* gamma-Sr2GeSe4: r2SCAN+rVV10 and r2SCAN longitudinal piezoelectric e constant maximised over direction 0.59 C/m2, maximum longitudinal piezoelectric strain coefficient 18.4 pC/N, maximum shear piezoelectric coefficient d 37.3 pC/N, absolute value of the hydrostatic piezoelectric charge coefficient 1.5 pC/N, maximum g_33 over all directions 157 mV m/N, largest squared thickness coupling factor 5.7 %
* GaAgSeS [Cc], calculated at 300 K: r2SCAN 50% thermal conductivity accumulation frequency 32 cm-1, 90% thermal conductivity accumulation frequency 138 cm-1
* NbS2Br2 [P-1], holes in the valence band: r2SCAN with spin–orbit coupling thermopower at 900 K for a doping level of 1e+18 cm⁻³ 755 μV/K, thermopower at 900 K for a doping level of 1e+19 cm⁻³ 558 μV/K, thermopower at 900 K for a doping level of 1e+20 cm⁻³ 359 μV/K, thermopower at 900 K for a doping level of 1e+21 cm⁻³ 155 μV/K
* ordered Rb1.5Na0.5BeF4 [P-3m1], electrons as charge carriers: HSE06 with spin–orbit coupling (S²σ/τ)_max at T = 300 K 3.0 ×10¹⁰ W/(m K² s), (S²σ/τ)_max at T = 600 K 8.4 ×10¹⁰ W/(m K² s), (S²σ/τ)_max at T = 900 K 16 ×10¹⁰ W/(m K² s)